Computed values

[r2SCAN+D4] PtTe (No. 166): bulk modulus = 65 GPa
[derived from HSE06, and from the study of doping limits (r2SCAN, against HSE06's band edges)] CdLi₄Ge₂TeSe₆ (No. 5): span between the two doping limits = 0.68 eV
[r²SCAN] Sr₂PtO₂H₂S₂ (No. 12): volume = 17.8 Å³/atom
[HSE06] BaLa2ZnO5 (I4/mcm): magnetic moment = 0.00 μB/atom
[r²SCAN] ε-Ti2N (P42/mnm), (211) surface: surface energy = 2.66 J/m2
[LDA] cobalt(II) telluride (CoTe) (No. 129), (001) face, NSP calculation: surface energy = 0.23 J/m2
[r²SCAN] scandium disilicate (Sc₂Si₂O₇) (No. 96), (101) face: surface energy = 1.22 J/m2
[r²SCAN] CdRb₂O₂ (No. 189): formation energy = -1.00 eV/atom
[r²SCAN] Ga₆MoHf (No. 65): formation energy = -0.25 eV/atom
[HSE06] Li2CdSnTe4 (I-42m): calculated least direct gap = 1.61 eV
[r²SCAN] (0001) Re₂WN surface (No. 187): surface energy = 1.55 J/m2
[RPBE] Nd6ThSe8 (Fm-3m), (100) surface, slab: large: adsorption energy of H by RPBE = -0.14 eV
[r2SCAN+U+rVV10] KNiP3O9 (R3) (remark: the magnetic order is undecided): largest atomic moment = 1.74 μB, magnetisation = 0.12 T, lead of parallel spins over the best other order = 0.0 meV per magnetic atom
[r²SCAN] AuAc₂Rb₃S₄ (No. 11), neutral sulfur vacancy (V_S): change of the net moment by a vacancy = 0.00 μB
[r2SCAN+rVV10] InLa₄KTe₄ (No. 10): volume = 36.0 Å³/atom
[r²SCAN] CoFeTbCaSi₄ (No. 11) (remark: 4f moments left out): magnetic moment = 0.00 μB/atom
[RPBE] (0001) Cu₃S₂ surface (No. 166), slab: large: adsorption energy of H by RPBE = 0.41 eV
[r²SCAN] beryllium sulfide (BeS) (No. 160): shear modulus = 60 GPa, Young's modulus = 147 GPa
[r2SCAN+rVV10] Pt₃ScK (No. 99): magnetic moment = 0.00 μB/atom
[r2SCAN+rVV10] antiperovskite Mg₃AsN: shear modulus = 82 GPa, Young's modulus = 192 GPa
[r²SCAN] SnCuEuGe₂₄Si₃₂P₅ (No. 1): density = 3.82 g/cm³, energy above competing phases = 103 meV/atom, cohesive energy = 4.18 eV/atom
[r²SCAN] Al₃₉Ti₁₉Hf₂ (No. 47): formation energy = -0.45 eV/atom
[GGA-PBEsol] (0001) Mo₃ZrN₆ surface (No. 193): surface energy = 1.58 J/m2
[HSE06] NbLiSeS (No. 186): calculated band gap = 1.06 eV
[r2SCAN+rVV10] (100) In₈Bi₇GdS₂₄ surface (No. 8): surface energy = 0.41 J/m2
[r²SCAN] OsFe₃Mn₃N₇ (No. 146), NSP calculation: formation energy = -0.02 eV/atom
[r²SCAN] Ir₂RuTi₂GeSi (No. 24): bulk modulus = 225 GPa
[HSE06] Al₂AgPSeS (No. 5): magnetic moment = 0.00 μB/atom
[r²SCAN] Ta₄Hf₂C₅ (No. 15), Cu as a dilute alloying solute: heat of solution of Cu = 3.23 eV, heat of solution of Cu at saturation = 3.23 eV, change of volume by one atom of Cu = -1.4 Å³, excess of the heat at saturation over that from the element = 0.00 eV
[r²SCAN] Nb2Mo2O11 (P21/c): shear modulus = 55 GPa, Young's modulus = 144 GPa
[HSE06+D3] SiSe2 (P42/nmc): formation energy = -0.46 eV/atom [experiment: SiSe2 (phase not stated): formation enthalpy -177.6 kJ/mol (single crystal, 298.15 K, fluorine combustion calorimetry)]
[r²SCAN] CdCa₂O₃ (No. 15): volume = 13.5 Å³/atom